[PBEsol] NbPbO3 (Pm-3m, no. 221), V_{O}^{0}, 40-atom cell: density of states within about 0.4 eV of the Fermi energy = 0.327 states/eV per atom
[AM05] In5La3 (Cmcm, no. 63): density of states within about 0.4 eV of the Fermi energy = 0.787 states/eV per atom